Computed values

- ordered In0.4Ga0.6As0.8Sb0.2 (I-4m2), neutral Ga on the In site, 30 atoms per supercell, pure elements as reference: PBEsol energy of formation -0.26 eV
- Ti2TaNbN4 (I4/mmm), S substituting for N (next to 1 Nb, 1 Ta and 4 Ti), 1 in 20: PET-MAD-S 1.6 (machine-learned potential) substitutional energy 1.87 eV
- NbMo2N3 (P6322): RPA@r2SCAN mixing enthalpy with respect to P63/mmc MoN and P63/mmc NbN -12.69 meV atom⁻¹
- RhNb(101) slab (P4/mmm), thickness t = 9.1 Å: TM average DOS within approximately ±0.2 eV of the Fermi level 0.968 states/eV per atom
- PbSe2 (I4/mcm), P incorporated on the Se sublattice, 1 out of 16: HSE06 (remark: doubtful) substitutional energy 1.24 eV
- SnPb4Se5(100) slab (C2/m), thickness t = 18.6 Å: r2SCAN surface energy per unit area 0.37 J m⁻²
- SnCo3Ta2, (10-10)-oriented film, ≈13-Å-thick layer, indices in the ordered crystal's lattice basis: HSE06 calculated band gap 0.00 eV
- Ti2TaVN2 (P4mm): PBEsol+DMFT largest long-lived d-shell local moment in the paramagnetic state 0.240 μ_B, maximum instantaneous local moment of a d shell 1.834 μ_B, quasiparticle mass enhancement 1/Z 1.215
- InNiY2(110) slab (P4/mmm), thickness t = 4.8 Å: r2SCAN average nearest-neighbour interatomic distance 2.735 Å, distance between the top and bottom atomic planes of the slab 2.590 Å, shortest interatomic distance 2.569 Å
- AlScCu2Se4 (Fmm2): r2SCAN directionally averaged hole effective mass (harmonic mean) 1.024 m_0
- GaZn2Rh(0001) slab (P63/mmc), thickness t = 7.9 Å: HSE12s (remark: doubtful: it includes the strain energy of another functional's geometry) surface energy per unit area 1.12 J m⁻²
- AlAgCoTi (P4mm), neutral Co vacancy, 32 atoms per supercell, pure elements as reference: r2SCAN+rVV10 (remark: doubtful: it includes the strain energy of another functional's geometry) energy of formation 0.54 eV
- Ti3GaC (Cmmm), neutral Ti vacancy (site 3 of 3), 30-atom cell: r2SCAN mean outward relaxation of the nearest neighbours around the defect -0.114 Å, largest host-atom relaxation distance 0.245 Å
- CoIr4Ru4(100) slab (I4/mmm), thickness t = 8.0 Å: HSE06 calculated band gap 0.00 eV
- Pt3SeS5 (Cm): PET-OMat-S+D3(BJ) (machine-learned potential) (remark: doubtful: it relaxed to a cell whose proportions differ from the given one's by over 8%; without LO-TO splitting) top zone-centre optical mode 348 cm-1
- CuNi2Co (I-4m2), neutral Cu on the Ni site (site 1 of 2), calculated in a cell of 36 atoms: r2SCAN average DOS within approximately ±0.4 eV of the Fermi level 0.894 states/eV per atom, spin polarization near the Fermi level -67.40 %, total spin magnetic moment of the cell 28.04 μ_B, highest spin magnetic moment among all atomic sites 2.038 μ_B
- ZnSc4N3 (P63/mmc), C incorporated on the N sublattice (site 2 of 2), 16.7% C doping: rVV10 average DOS within approximately ±0.4 eV of the Fermi level 0.434 states/eV per atom
- InPd2Th2 (P4/mbm): r2SCAN length of lattice vector a 7.895 Å, c 3.858 Å, ρ 10.94 g/cm^3, average nearest-neighbour interatomic distance 2.934 Å, shortest interatomic distance 2.861 Å
- CoIr (R3m): SevenNet-l3i5 (machine-learned potential) (remark: not the ground state) bulk modulus B0 286 GPa
- Rb3MgH5 (I4/mcm), Au substituting for Mg, 1 in 4: r2SCAN+D3(BJ) total spin magnetic moment of the cell 1 μ_B, highest spin magnetic moment among all atomic sites 0.117 μ_B
- PtIr3Y2Si4 (P-4m2), neutral Y vacancy, 30 atoms per supercell, pure elements as reference: PBEsol energy of formation 4.60 eV
- Pd2Co3Fe(11-20) slab (P3m1), thickness t = 7.8 Å: PBEsol total magnetic moment per atom 1.48 μB/atom
- AlHg2KS4 (I222), neutral Hg on the Al site, 32 atoms per supercell, pure elements as reference: PBEsol+D3(BJ) (remark: doubtful: it includes the strain energy of another functional's geometry) energy of formation 3.54 eV
- delta-GaSe (P63mc), two-dimensional structure, number of layers: 3: PBEsol+D3(BJ) valence band maximum below the vacuum level 5.24 eV [lab value: GaSe (phase not stated): ionisation energy 5.4 eV]
- KICl2 (R-3m), Te incorporated on the I sublattice, 1 out of 7: PBEsol total spin magnetic moment of the cell 1 μ_B, highest spin magnetic moment among all atomic sites 0.436 μ_B
- PdPt2Te6(11-20) slab (P-31m), thickness t = 10.5 Å: PBEsol (remark: doubtful: the cell, or its vacuum, may be too small for this result) surface energy per unit area 0.63 J m⁻²
- Nb5Zr2C3 (R-3m), neutral Nb vacancy (site 2 of 3), 40 atoms per supercell, pure elements as reference: r2SCAN+D3(BJ)-ATM energy of formation 3.43 eV
- Ru2RhAl3 (P-3m1), (10-10) surface, 18.2 Å film: LDA (remark: doubtful: it includes the strain energy of another functional's geometry) surface energy per unit area 3.00 J m⁻²
- Ba2SrPt7B2 (C2/m), neutral B interstitial, 36-atom cell: r2SCAN+rVV10 average DOS within approximately ±0.4 eV of the Fermi level 0.272 states/eV per atom
- Cu3Si (C2/m), Zn incorporated on the Si sublattice, 1 out of 8: LDA average DOS within approximately ±0.4 eV of the Fermi level 0.295 states/eV per atom
- AlAgYCa (F-43m): PET-OMat-S (machine-learned potential) bulk modulus B0 51 GPa
- Pb4CaS5 (I4/m), neutral Pb interstitial, 30 atoms per supercell, pure elements as reference: PBEsol energy of formation 3.17 eV